cubic SnCs2I6 in Fm-3m, No. 225, ε_biax = -2% in the (001) plane; r2SCAN meta-GGA (remark: without LO-TO splitting); top zone-centre optical mode: 162 cm-1
orthorhombic SbB2N3 in Cmcm, No. 63, at p = 4 GPa; rev-vdW-DF2; calculated min. direct gap: 0.689 eV
tetragonal Zr3GeO8 in I-42m, No. 121, ε_biax = +1.6% in the (001) plane; GGA-PBEsol; strain energy per atom: 7.983 meV per atom; average in-plane normal stress (+ tensile, − compressive): 7.575 GPa
Tl3PBr6 in Fm-3m; DFT-LDA; V/N: 31.8 Å³/atom